First-principles data

hydrogen-terminated silicon (110) with one Si-H bond per top-layer atom, etch step (*Si)SiF3 → *SiF + SiF2(g) (SiF2 leaving; once the site has reacted with 2 HF), simulation box with 1.25 nm² in-plane area
functional: r²SCAN+rVV10
change in the cell's outward dipole (at the transition state, from the surface before the step): -0.09 e Å
Hirshfeld charge of the reacting F atom (at the transition state): -0.11 e

Cl/NH-terminated β-Si3N4(0001) (6.0 Cl/nm², 6.0 NH/nm²), etch step (*N)2(*NH)SiCl + H2O(g) → (*N)2SiCl(OH)···*NH2 (H2O adding across the Si-N back bond (to *NH)), simulation box with 1.50 nm² in-plane area
functional: r²SCAN+rVV10
change in the cell's outward dipole (at the transition state, from the surface before the step): 0.01 e Å

fluorinated rutile GeO2(110), with 5.6 terminal F and 5.6 bridging F per nm², etch step *GeF2 + *O + HF(g) + H2O(g) → *GeF2-F + *O-H + H2O(g) (HF splitting its H-F bond over GeF2 and O, with H2O as the proton's relay), at a site with one Ge that starts bonded to O at 1.84, O at 1.84, O at 1.86, O at 1.86, F at 1.92 and F at 1.92 Å, 1.07 nm² cell
functional: r²SCAN+rVV10
remark: other bonds change too; sensitive to the slab's thickness; the saddle covers only part of the step
change in the cell's outward dipole (at the transition state, from the surface before the step): 0.31 e Å

ZnO(10-10) (wurtzite, P6_3mc, clean surface), etch step Cl2(g) → Cl (on 1 O and 1 Zn) + Cl (on 2 Zn), with the surface's Zn-O formed, and Zn-O parted (Cl2 breaking its Cl-Cl bond), simulation box with 1.34 nm² in-plane area
functional: r²SCAN+rVV10
change in the cell's outward dipole (with the products adsorbed, from the surface before the step): -0.06 e Å

(11-20) face of 4H-SiC terminated by hydrogen, reaction SiH2Cl2(g) + H* → SiH2Cl* + HCl(g) (exchange with a surface group; the molecule's Si atom gives one of its own H atoms to the leaving group, and takes the surface's) at a surface Si atom, simulation box cross-sectional area: 1.07 nm2
functional: r²SCAN+rVV10
change in the cell's outward dipole (after the step, with any gaseous product gone, from the surface before the step): -0.21 e Å

hydroxylated α-Al2O3(0001) (15.3 bridging OH nm⁻²), reaction O-H* + SnCl4 → O-SnCl3* + HCl (first ligand exchange), simulation box cross-sectional area: 1.37 nm2
functional: r²SCAN+rVV10
change in the cell's outward dipole (after the step, with any gaseous product gone, from the surface before the step): -1.18 e Å

hydrogen-terminated germanium (110) with one Ge-H bond per top-layer atom, etch step (*Ge)(*GeH)2Ge(NH2) + H2O(g) → (*Ge)(*GeH)Ge(NH2)(OH) + *GeH2 (H2O breaking the Ge-Ge chain bond), simulation box with 1.36 nm² in-plane area
functional: r²SCAN+rVV10
change in the cell's outward dipole (at the transition state, from the surface before the step): 0.19 e Å
Hirshfeld charge of the reacting O atom (at the transition state): -0.19 e
Hirshfeld charge of the reacting H atom (at the transition state): 0.03 e
change in the cell's outward dipole (with the products adsorbed, from the surface before the step): 0.12 e Å

a-Si2N2O (1.7 NH2 nm⁻², 3.4 OH nm⁻², 3.4 NH nm⁻²), etch step (*N)(*O)2Si(NH2) + H2O(g) → (*N)(*O)Si(NH2)(OH) + *OH (H2O breaking the Si-O back bond), reacting Si: initial d(Si-O) = 1.63, 1.64 Å, d(Si-N) = 1.71, 1.72 Å, 1.63 Å bond broken, 1.18 nm² supercell
functional: r²SCAN+rVV10
remark: its edge-sharing tetrahedra may be unusually reactive; one patch of a glass that a learned potential made; one site of one small amorphous model; the surface is metastable, as it has a lower form
change in the cell's outward dipole (with the products adsorbed, from the surface before the step): 0.14 e Å

amorphous SiO2 with 4.1 OH per nm², etch step (*O)SiF3 + CHF3(g) → *OCHF2 + SiF4(g) (CHF3 breaking the last Si-O back bond; once the site has reacted with 2 HF), at the Si that starts bonded to F at 1.56, F at 1.57, F at 1.57 and O at 1.60 Å, whose 1.60 Å bond breaks, 1.45 nm² cell
functional: r²SCAN+rVV10
remark: one patch of a glass that a learned potential made; one site of one small amorphous model; the surface is metastable, as it has a lower form
change in the cell's outward dipole (after the step, with any gaseous product gone, from the surface before the step): -0.06 e Å

otherwise pristine AlN(11-20) surface, reaction C2H5* + H* → C2H6(g) (recombinative desorption) at two bonded surface atoms (Al-C2H5 and N-H), simulation box cross-sectional area: 1.07 nm2
functional: r²SCAN+rVV10
change in the cell's outward dipole (at the transition state, from the surface before the step): 0.12 e Å
change in the cell's outward dipole (after the step, with any gaseous product gone, from the surface before the step): 0.09 e Å

pristine GaSb(110), etch step *SbH + HCl(g) → Cl (on 1 Ga) + *SbH-H (HCl splitting its H-Cl bond; once the site has reacted with 1 HCl), simulation box with 1.58 nm² in-plane area
functional: r²SCAN+rVV10
change in the cell's outward dipole (at the transition state, from the surface before the step): -0.11 e Å
change in the cell's outward dipole (with the products adsorbed, from the surface before the step): -0.16 e Å

Si0.5Ge0.5(100)-(2×1), with one Cl on each dimer atom, etch step H(g) → H (on the site's neighbour Si), with none of the surface's bonds parted (the first reaction of H• near the Si-Si back bond of (*Si)2SiCl2; once the site has reacted with 1 Cl2), near the site: one Si that starts bonded to Si at 2.33, Si at 2.35, Si at 2.35 and Ge at 2.41 Å, 1.22 nm² cell
functional: r²SCAN+rVV10
remark: includes the strain of a crowded layer; one random arrangement of the alloy; the saddle may be that of another motion
change in the cell's outward dipole (at the transition state, from the surface before the step): 0.01 e Å
Hirshfeld charge of the reacting Si atom (at the transition state): -0.01 e
Hirshfeld charge of the reacting H atom (at the transition state): -0.03 e

clean (110) GaP, reaction InCH3(g) → InCH3* (adsorption of a growth species), simulation box cross-sectional area: 1.25 nm2
functional: r²SCAN+rVV10
change in the cell's outward dipole (with the molecule adsorbed, from the slab before adsorption): 0.24 e Å

unpassivated β-Ga2O3 (010) surface, etch step CF3I(g) → CF3 (on 1 O) + I (on 2 Ga), with the surface's Ga-O formed, and Ga-O and Ga-O parted (CF3I breaking its C-I bond), simulation box with 1.37 nm² in-plane area
functional: r²SCAN+rVV10
remark: the surface is metastable, as it has a lower form
change in the cell's outward dipole (with the products adsorbed, from the surface before the step): -0.39 e Å

bare bixbyite Y2O3(111) slab, etch step *OH + *OH → *O + H2O(g) (H2O forming from OH and a neighbouring OH; once the site has reacted with 2 HBr), simulation box with 1.94 nm² in-plane area
functional: r²SCAN+rVV10
remark: the saddle may be that of another motion
change in the cell's outward dipole (at the transition state, from the surface before the step): -0.03 e Å